Computed values

DFT-LDA run on intermetallic RuIr₃ (Pmmm) (remark: doubtful) finished: ⟨vF⟩ = 5.732 10⁵ m/s
DFT (PBEsol) run on TiPtAuLi (I-4m2), on the lattice of TiPtAuCu finished: ⟨vF⟩ = 2.189 10⁵ m/s, Drude plasma energy ħω_p averaged over directions = 2.006 eV, ωp (basal plane) = 2.255 eV, c-axis unscreened plasma energy = 1.379 eV, mean ρ0 × λ over crystal directions = 48.23 10⁻¹⁶ Ω m², (ρλ)_ab = 40.54 10⁻¹⁶ Ω m²
AM05 run on intermetallic MgCd (P4/mmm), on the lattice of PdCd (remark: doubtful) finished: ⟨vF⟩ = 12.30 10⁵ m/s
LDA+SOC run on gold lead arsenide (AuPbAs) (P3m1) (remark: doubtful) finished: ⟨vF⟩ = 8.722 10⁵ m/s
OFR2 run on intermetallic ScZrRh₂ (P4/mmm) (remark: doubtful) finished: ⟨vF⟩ = 3.708 10⁵ m/s
MS-PBEl run on intermetallic CaTiPd₂ (P4/mmm) (remark: doubtful) finished: ⟨vF⟩ = 3.543 10⁵ m/s
TM run on La2TeS (R3m) finished: ⟨vF⟩ = 2.826 10⁵ m/s
r2SCAN meta-GGA run on PdNiAuIn (Pmmm), -3% biaxial strain in the (001) plane (remark: doubtful) finished: ⟨vF⟩ = 4.537 10⁵ m/s
HSE06 hybrid DFT run on calcium tin arsenide (CaSn₂As) (P4/mmm) (remark: doubtful) finished: ⟨vF⟩ = 8.433 10⁵ m/s
r2SCAN+rVV10 run on Pd2AgSn (P4/mmm), on the lattice of Au2AgSn (remark: doubtful) finished: ⟨vF⟩ = 7.259 10⁵ m/s
DFT-LDA run on indium tin antimonide (InSnSb) (P3m1), -0.75% uniaxial strain along [0001] (remark: doubtful) finished: ⟨vF⟩ = 8.675 10⁵ m/s
WC run on intermetallic BaSr₂Cu (P4mm) (remark: doubtful) finished: ⟨vF⟩ = 2.649 10⁵ m/s
LAK run on AuSbSn (F4̄3m) finished: ⟨vF⟩ = 5.785 10⁵ m/s
r2SCAN meta-GGA run on intermetallic La₃Sn (Pm3̄m) (remark: doubtful) finished: ⟨vF⟩ = 3.411 10⁵ m/s
r2SCAN meta-GGA run on zinc silicide (ZnSi) (R3̄m) (remark: doubtful) finished: ⟨vF⟩ = 11.83 10⁵ m/s
DFT (PBEsol) run on intermetallic ScAgSn₂ (P4/mmm) (remark: doubtful) finished: ⟨vF⟩ = 5.806 10⁵ m/s
r2SCAN-L run on Hf2PdIr (Fm-3m), on the lattice of Hf2MnIr (remark: doubtful) finished: ⟨vF⟩ = 5.170 10⁵ m/s
HSE06 hybrid DFT run on intermetallic Hf₂ZnCd (P4/mmm) finished: ⟨vF⟩ = 4.474 10⁵ m/s
r2SCAN meta-GGA run on zirconium telluride (Zr₃Te) (P4/mmm) (remark: doubtful) finished: ⟨vF⟩ = 3.244 10⁵ m/s
DFT-LDA run on Lu₂TeS (R3m) finished: ⟨vF⟩ = 3.258 10⁵ m/s
DFT (PBEsol) run on intermetallic Ni₂CuAl (P4/mmm) (remark: doubtful) finished: ⟨vF⟩ = 4.351 10⁵ m/s
r2SCAN-L run on AgAuIn2 (P4/mmm), at 10 GPa (remark: doubtful) finished: ⟨vF⟩ = 10.37 10⁵ m/s
DFT (PBEsol) run on ZrTiAu (I4mm), on the lattice of ZrTiPd finished: ⟨vF⟩ = 3.047 10⁵ m/s, Drude plasma energy ħω_p averaged over directions = 3.577 eV, ωp (basal plane) = 3.598 eV, c-axis unscreened plasma energy = 3.535 eV, mean ρ0 × λ over crystal directions = 18.07 10⁻¹⁶ Ω m², (ρλ)_ab = 17.89 10⁻¹⁶ Ω m²
HSE06 hybrid DFT run on intermetallic CaYIr₂ (P4/mmm) (remark: doubtful) finished: ⟨vF⟩ = 6.914 10⁵ m/s
r2SCAN meta-GGA run on palladium copper silicide (PdCuSi₂) (P4/mmm) (remark: doubtful) finished: ⟨vF⟩ = 8.094 10⁵ m/s
WC run on calcium germanide (CaGe) (Cmcm) (remark: doubtful) finished: ⟨vF⟩ = 3.765 10⁵ m/s
mBEEF run on BaSrPdZn (R3m), on the lattice of BaSrPdAl (remark: doubtful) finished: ⟨vF⟩ = 3.407 10⁵ m/s
DFT (PBEsol) run on intermetallic W₂RuPt (P4/mmm) finished: ⟨vF⟩ = 6.326 10⁵ m/s, shear modulus (VRH average) = 183.3 GPa, aggregate Young's modulus Y (VRH) = 464.7 GPa, second-order elastic constant C11 = 476.3 GPa, second-order elastic constant C12 = 298.1 GPa, second-order elastic constant C13 = 225.0 GPa
DFT (PBEsol) run on zirconium gallium silicide (ZrGa₂Si) (P4/mmm) (remark: doubtful) finished: ⟨vF⟩ = 5.471 10⁵ m/s
r2SCAN+D3(BJ)-ATM run on intermetallic YZrLi₂ (Fm3̄m), on the lattice of YZrZn2 (remark: doubtful) finished: ⟨vF⟩ = 2.494 10⁵ m/s
optB88-vdW run on dhcp Pd (P63/mmc) finished: ⟨vF⟩ = 2.224 10⁵ m/s, energy relative to fcc = 13.44 meV per atom
revTPSS run on intermetallic W₂MnRu (Fm3̄m) (remark: doubtful) finished: ⟨vF⟩ = 2.949 10⁵ m/s